DFT results

Cu4Ni2Sn3Sb3 [R32]
functional: DFT (r2SCAN)
E_f: -0.07 eV atom⁻¹

TiCoZn [Cmcm]
functional: DFT-PBEsol
Debye characteristic temperature from elastic data: 447.7 K